Simulation summary

## interstitial Mo in amorphous Y2Si2O7, charge +4, Fermi level at the gap centre, ⟨lowest-energy site⟩ averaged over the simulation cells
HSE06 on r2SCAN geometries results
remark: not checked against measurements; a learned potential made the glass
solution energy relative to an isolated Mo atom: -2.92 eV

## Ru(p-cymene)(1,3-cyclohexadiene)* → Ru(cyclo[C(CH(CH2)(CH3))CHCHC(CH3)CHCH])(1,3-cyclohexadiene)* + H* on the Ru(10-15) surface bearing 5.9 CO per nm², 1.69 nm² cell, chd: 1,3-cyclohexadiene, cymene: p-cymene
r2SCAN+rVV10//rev-vdW-DF2 results
remark: the same calculation in rev-vdW-DF2 missed its lab check on clean surfaces' barriers; any barrier to entering the layer is left out
apparent activation barrier, referenced to the gas-phase reactant: -4.52 eV

## adsorbed W monomer on compressively strained Al(111) (3%, biaxial)
r2SCAN+rVV10 results
remark: a lower site may have been missed
d_min(adatom–Al) at the saddle point of the lowest-energy hopping path: 2.42 angstrom
elevation above the unadsorbed surface's outermost atom at the activated state of the easiest hop: 1.74 angstrom
absolute Hirshfeld spin moment of the adatom at the saddle point of the easiest hop: 1.94 μ_B

## amorphous In-Ga-Zn oxide (In:Ga:Zn = 10:1:1), O atom (bonded to 4 In; 3.43 Å from the defect) at interstitial H (charge +1; as a hydroxyl; nearest metals Zn at 2.5 Å, In at 2.8 Å, In at 2.9 Å, In at 2.9 Å and In at 3.0 Å)
r²SCAN results
remark: such values missed their lab check; a learned potential made the glass
C_Q(¹⁷O): -3.14 MHz
EFG asymmetry parameter η: 0.27

## thermal ALD of TiSi onto the Si-terminated TiSi(210) substrate (b < c < a axis convention) from Ti(N(CH3)2)4, then SiH2Cl2, doses: 10 Pa for 2 s then 100 Pa for 10 s, with 5 s purges
a mean-field microkinetic model on r2SCAN+rVV10//rev-vdW-DF2 (worse than guessing on published processes) results
remark: this model missed its lab check; growth from the precursor alone may be false; the model has no sink for the precursor's carbon, so any that stays limits growth; some by-products' volatility is assumed; saturation is unsure, as dense layers rebuild the surface; self-limited growth, off the film's composition, with solid C favoured; the precursor alone deposits more if its residues can form a compound; growth that counts as self-limited may still rise with the dose
net Si GPC at 300 °C: 0.85 atoms/nm²
net Ti GPC at 300 °C: 0.42 atoms/nm²
net Si GPC at 400 °C: 2.8 atoms/nm²
net Ti GPC at 400 °C: 1.4 atoms/nm²

## hydroxylated monoclinic HfO2(-111) with 2.3 terminal and 2.3 bridging OH/nm², reaction O-H* + Si(OEt)4 → O-Si(OEt)3* + EtOH (first ligand exchange), surface cell area 1.31 nm²
ωB97M-V//r2SCAN+rVV10 results
remark: r2SCAN+rVV10 missed its lab check on barriers; the path ends above the lowest product, and the step's own rise may be far lower
maximum uphill energy along the full pathway through desorption, from any state to any later one: 0.97 eV

## bixbyite In2O3 (space group Ia-3), Ga on In's site next to N on O's site, charge +3, spin 1, on the In site with 6 O at a mean 2.19 Å, about C1 symmetry, nucleus: O with 1 Ga at 1.97 Å and 3 In at 2.19 to 2.24 Å, 2.99 Å from the atom with the most spin
HSE results
remark: the ground state is unsure
p-orbital spin population in the atom's PAW sphere: 0.022 electrons

## clean wurtzite ZnO(10-10) surface, etch step Cl2(g) → Cl (on 1 O and 1 Zn) + Cl (on 2 Zn), with the surface's Zn-O formed, and Zn-O parted (Cl2 breaking its Cl-Cl bond), 1.34 nm² supercell
r2SCAN+rVV10 results
energy of the highest occupied state of the initial slab, referenced to vacuum: -5.91 eV
energy of the lowest unoccupied state of the initial slab, referenced to vacuum: -4.68 eV
μ⊥(TS) − μ⊥(initial surface) per cell, positive toward the vacuum: -0.43 e Å

## Al7BN8 (space group Cm, #8), Si_N center, chemically ordered alloy, host site 2a with 1 B/3 Al coordination, d_avg = 1.83 Å
r2SCAN with HSE06 band edges results
remark: such peaks were too low in GaN; this method missed its lab check on levels
free-to-bound emission peak (radiative hole capture, initial q = -1): 2.61 eV

## bilayer of one GaSe-type AlSe layer on one polar α-In2Se3-type Ga2Se3 layer, commensurate 1×1-on-1×1 stacking, mismatch taken up by the polar layer, P pointing into the GaSe-type AlSe placed on the fourfold-coordinated face
rev-vdW-DF2 results
remark: not checked against measurements; sensitive to the choice of valence shells
layer-layer binding energy: 16.23 meV Å⁻²
vertical distance between the nearest atomic planes of adjacent layers: 3.240 angstrom

## Ta2C (space group P-3m1, #164), Ti diffusing interstitially
r²SCAN results
net atomic charge of Ti from Bader analysis, lowest-energy state: 0.12 e
magnetic moment of Ti in the lowest-energy state: 0 μ_B
relaxation volume in the lowest-energy state: 19.1 Å³
d_min(Ti-Ta) in the lowest-energy configuration: 2.39 angstrom
d_min(Ti-C) in the lowest-energy configuration: 2.39 angstrom

## hydrogen interstitial close to the amorphous Al2O3/amorphous SiO2 interface, 3.6 Å inside a-SiO2 from interface 1, coordinated by 1 O (q = +1) or 1 Si (q = -1), EF = EV of a-Al2O3, H2 molecule reference
HSE results
remark: one site in one model; its depth differs with its charge; not checked against measurements
defect formation energy in charge state +1: -3.13 eV
defect formation energy in charge state -1: 4.60 eV

## sulfur-modified NiSi(010) (initially bare, 7.1 adsorbed S/nm², Pnma indexing with b as the smallest lattice constant), surface unit cell of 1.13 nm²
r2SCAN+rVV10 results
remark: a rebuilt layer, which a real surface needn't reach; the starting surface has a lower form
average Bader charge, before surface modification, on surface Si atoms that receive 2 added S: 0.29 e
mean atoms-in-molecules (AIM) Bader charge after the modification for surface Si having 2 added S in its coordination shell: 1.34 e
mean back-bond length before the modification step for surface silicon that takes up 2 added S (only bonds to nickel and silicon that remain intact): 2.374 angstrom
mean bond distance ⟨r⟩ after surface treatment for the surviving backbonds to Ni and Si of a surface Si atom with 2 newly attached S: 2.413 angstrom

## 3C-SiC (space group F-43m, #216), Si-site vanadium, ground-state structure at each charge state q
HSE results
remark: not checked against measurements
(0/-1) level relative to the valence band maximum: 2.09 eV
∂(ε(0/-1) − E_VBM)/∂P: 16 meV/GPa
pressure coefficient of the depth of the (0/-1) charge transition level below the conduction band edge: -19 meV/GPa

## ordered Hf0.5Zr0.5O2 (space group Pc, #7), (Sr_Hf + W_Hf) complex, atomically ordered alloy, global-minimum geometry for each charge state q
HSE results
remark: not checked against measurements
relaxation volume of the defect with charge -2, electron chemical potential at the VBM: 12.4 Å³
ΔV_rel (q = -2, EF = EC): 8.9 Å³

## R3m InGaZnO4 with 25% of the Zn atoms replaced by Ti (3.1×10²¹ cm⁻³), host crystal with unmixed Ga and Zn layers at its undoped r2SCAN lattice constants, regularly spaced neutral dopants on sites with mirror symmetry only, without spin-orbit effects
HSE06 on r2SCAN geometries results
remark: not checked against measurements; another form is close in energy, and other methods may prefer it
host-core-aligned shift of the conduction band minimum (CBM) with doping: -0.255 eV
Bloch character retained by the conduction band edge: 97 %
projection of the CBM state onto Ti: 1.1 %

## Mo2C (space group Pbcn), interstitial Li
optB86b-vdW on r2SCAN geometries results
remark: not checked against measurements
E_sol(Li) vs. bulk Li: 2.88 eV

## antimonselite (Sb2Se3), Cu_i center
HSE results
remark: a lower state may be missing; less sure for a partly filled d or f shell; a charge may not be stable; this method missed its lab check
(+3/+1) level relative to the valence band maximum: 0.13 eV
(+3/+1) level's depth below the conduction band minimum: 1.31 eV

## a single Ga adatom on Si(100)-(2×1), with one H on each dimer atom
transition-state theory on HSE06//r2SCAN+rVV10 with r2SCAN+rVV10's prefactor results
remark: the same calculation in r2SCAN+rVV10 missed its lab check on barriers; only a scale, as the barrier is under 3 kT
adatom hop rate per path along the easy diffusion direction at 250 °C: 1.6e+11 s⁻¹
adatom hop rate per path along the easy diffusion direction at 400 °C: 2.7e+11 s⁻¹

## reaction of adsorbed cyclo[C(CH2CH)CHCHCHCH] with adsorbed O to adsorbed cyclo[C(CH2C)CHCHCHCH] and OH on Ir(100)
harmonic transition-state theory on rev-vdW-DF2 results
remark: this method missed its lab check on barriers
log10 of the reverse reaction rate per site in s⁻¹ at unit coverages and 300 °C: 8.5

## Ta4N3 (space group I4/mmm, #139), C diffusing interstitially, on the way C takes a site of N and pushes that atom out, at the highest saddle for diffusion in three dimensions, C next to 4 Ta, host N displaced off the lattice sites
r²SCAN results
net Bader charge of carbon: -1.58 e
Bader atomic volume of carbon: 10.2 Å³

## amorphous In-Ga-Zn oxide (In:Ga:Zn = 3:2:1), O atom (bonded to 3 In and 1 Ga; 3.41 Å from the defect) at an O vacancy holding one H (charge +1; as H on metal; the missing O was bonded to 3 In; nearest metals In at 2.0 Å, In at 2.5 Å, In at 3.2 Å, In at 3.3 Å and Ga at 3.5 Å)
r²SCAN results
remark: such values missed their lab check; a learned potential made the glass; the sign means little, as η is near 1
C_Q(¹⁷O): 2.95 MHz
EFG asymmetry parameter η: 0.96

## OH-terminated amorphous InGaZnO4 (6.9 OH nm⁻²), surface Ga atom (bonded to 4 O, and to N of the adsorbate; 0.8 Å below the adsorbate-free surface's top heavy atom) beside intact adsorbed Hf(NEtMe)4, adsorbed at a surface density of 0.43 × 10¹⁴ per cm²
r2SCAN+rVV10 results
remark: one small patch, and a learned potential made the glass; the surface is metastable, as it has a lower form; at best metastable, as a reacted form is lower
Ga-O bond length (min): 1.87 angstrom
Ga-O bond length (max): 1.98 angstrom
Ga–N bond length to the adsorbate: 2.00 angstrom

## α-cristobalite SiO2(101) surface with 4.9 single silanol groups per nm², band of the C-H stretch of CH bonded to two C and Hf (8 modes per cell) at the reacting site after the step O-H* + Hf(MeCp)2Me(OMe) → O-Hf(MeCp)2Me* + MeOH, 1.6 nm² supercell
r2SCAN+rVV10 results
remark: the product may have lower forms
average bond length for the stretching mode: 1.081 angstrom
Cartesian spring constant between the bonded atoms along the internuclear axis: 33.6 eV/Å²